First-principles data

We ran PBE0-D3(BJ) on r2SCAN+rVV10 geometries on one N2 molecule in amorphous TiO2 (at one cell's lowest site, centred 2.21 Å from the nearest atom of the undisturbed glass, closest contact N to O 2.34 Å) (remark: not checked against measurements; a learned potential made the glass) and found that its E$_{sol}$ (vs. free gas, < 0 if bound) is 1.07 eV. We ran RPBE on r2SCAN geometries on interstitial Mn in NbC (Fm-3m) (remark: not checked against measurements; the ideal crystal is unstable in this method) and found that its dissolution energy of Mn, referenced to bulk Mn is 4.73 eV. When one Ar atom in vitreous SnO$_{2}$ (most favorable site in one cell, center to nearest glass atom 1.93 Å before insertion, shortest contact after insertion 2.56 Å for Ar–O) is calculated with r2SCAN on r2SCAN+rVV10 geometries (remark: not checked against measurements; a learned potential made the glass), the E$_{sol}$ (vs. free gas, < 0 if bound) is 2.49 eV. When Ir on the Si site in TiSi$_{2}$ (#63) (lowest-energy inequivalent site) is calculated with r2SCAN meta-GGA (remark: not checked against measurements), the solution energy of Ir relative to bulk Ir and bulk Si is -0.60 eV. We ran r2SCAN+rVV10 on one H2O molecule in vitreous CaMgSi$_{2}$O$_{6}$ (most favorable site in one cell, center to nearest glass atom 2.2 Å before insertion, shortest contact after insertion 1.43 Å for H–O) (remark: not checked against measurements; a learned potential made the glass; for the intact gas, which may also react with the glass) and found that its E$_{sol}$ (vs. free gas, < 0 if bound) is -1.07 eV and its change in zero-point energy on dissolution is 0.11 eV. We ran r2SCAN meta-GGA on Ni interstitial in a-As$_{2}$Se$_{3}$ (charge state q = +2, electron chemical potential at midgap, average over the cells' most stable sites) (remark: not checked against measurements; a learned potential made the glass; the guest binds to a flaw of the glass in some cells) and found that its E$_{sol}$ (ref. bulk Ni) is 0.77 eV and its solution energy relative to a free nickel atom is -3.82 eV. When In on the Nb site in NbAl$_{3}$ (#139) is calculated with PBEsol on r2SCAN geometries (remark: not checked against measurements), the solution energy of In relative to bulk In and bulk Nb is 3.93 eV. When interstitial P in WC (P-6m2) (most stable site, P taken from P2 gas) is calculated with RPBE on rescaled r2SCAN geometries (remark: not checked against measurements; the small cell strains the interstitial, raising its energy), the solution energy E$_{sol}$ excluding zero-point energy is 5.10 eV and the solution energy including r2SCAN zero-point energy is 5.17 eV. When Ir interstitial in a-Hf$_{2}$Si$_{2}$O$_{5}$N$_{2}$ (charge state q = +3, electron chemical potential at midgap, average over the cells' most stable sites) is calculated with PBEsol on r2SCAN geometries (remark: not checked against measurements; a learned potential made the glass), the E$_{sol}$ (ref. bulk Ir) is 4.69 eV and the solution energy relative to a free iridium atom is -3.69 eV. We ran PBEsol on r2SCAN geometries on Os in an interstitial position in Ti$_{3}$SiC$_{2}$ (#194) (remark: not checked against measurements) and found that its dissolution energy of Os, referenced to bulk Os is 1.29 eV. When a single Ca interstitial in borosilicate glass containing four B per 15 Si atoms (charge state q = +1, electron chemical potential at midgap, average over the cells' most stable sites) is calculated with DD-PBE0 on r2SCAN geometries (remark: not checked against measurements; the glass is a bond-switching model; charge or spin leaves the guest in some cells), the solution energy relative to a free calcium atom is -2.64 eV. We ran r2SCAN+rVV10 on rescaled r2SCAN geometries on B bound to the Si vacancy in MoSi$_{2}$ (#139) (B uptake from B$_{2}$H$_{6}$ with H$_{2}$ evolution, at a site bordered by 5 Si and 5 Mo, counting the cost of creating the vacancy by moving one Si to its elemental phase) (remark: not checked against measurements; vacancy energies converge slowly with the cell's size in this crystal) and found that its solution energy E$_{sol}$ excluding zero-point energy is 1.70 eV and its solution energy including r2SCAN zero-point energy is 1.31 eV.